Calculated properties

At the rev-vdW-DF2 level, HfZrTiN₃ (space group Imm2, no. 44) (+1.5% (001) biaxial strain) shows a volume of 11.4 Å³/atom.